Sn6C5Ge (space group P3m1) by rev-vdW-DF2 -> crystallographic density Dx 6.486 g/cm3, mean nearest-neighbour distance 2.243 Å, a-axis length 3.641 Å, unit-cell edge length c 18.84 Å, first-shell ⟨d⟩ at the Sn site 2.217 Å